Computed values

(21-30)-plane 180° domain wall of wz-GaP, IDB* inversion domain boundary, kinks every 2½ unit cells, wall step by motion of these kinks / HSE06 on r2SCAN+rVV10 geometries (remark: not checked against measurements; small changes of the gap are unreliable) / calculated band gap (of a single domain, on the supercell's k-mesh) 2.1 eV / calculated band gap (with the walls, on the supercell's k-mesh) 2.1 eV / valence band edge relative to a single domain's -0.03 eV / conduction band edge relative to a single domain's -0.02 eV
ZnO (P63mc) at a doping level of 2.6×10²¹ cm⁻³ (6.25% substitution of O by H), periodically repeated neutral impurity with 3m point symmetry, at the pure host's r2SCAN lattice constants, SOC not included / HSE06 on r2SCAN geometries (remark: this method missed its lab check; another form is close in energy, and other methods may prefer it; the mass is rough, as the band is strongly mixed) / optical effective mass of the electrons 1.01 m_e / unscreened plasma energy 1.90 eV